Computed values

| crystal | symmetry | functional | bulk modulus B [GPa] |
|---|---|---|---|
| ReAl2 | P6_3/mmc, hexagonal | DFT-PBEsol | 138 |